{"compound": "IrCu2Al4", "space_group": "Cmmm", "system": "at 3 GPa", "method": "AM05", "electronic density of states near the Fermi level (within about 0.2 eV) [states/eV per atom]": 0.244}
{"compound": "ordered SrMn2Si1.5Ge0.5", "space_group": "Amm2", "system": "at 2 GPa", "method": "HSE06", "electronic density of states near the Fermi level (within about 0.2 eV) [states/eV per atom]": 0.384, "spin polarization P close to the Fermi level [%]": 4.80, "maximum local spin moment [μB]": 3.596}